Calculated properties

Q: What does DFT (PBEsol) give for SnSi5Ge8 in Cm?
A: The mixing energy relative to Sn$_3$Ge$_4$ and Si$_3$Ge$_4$ in the C2/m structure is 15.91 meV/atom.